Simulation summary

## a-InGaZnO4 model prepared by cooling at 270 K/ps, O atom (bonded to 1 In, 1 Ga and 1 Zn; 1.74 Å from the defect) at interstitial H (charge +1; as a hydroxyl; nearest metals Ga at 2.3 Å, Ga at 2.7 Å, Zn at 2.7 Å, In at 2.8 Å and Zn at 3.0 Å)
LAK on r2SCAN geometries results
remark: such values missed their lab check; a learned potential made the glass
quadrupole coupling C_Q of ¹⁷O: -3.73 MHz